Calculated properties

We ran HSE06 on a (100) film of CoSn2 (about 13 Å thick) and found that its density of states within about 0.2 eV of the Fermi level is 0.459 states/eV per atom.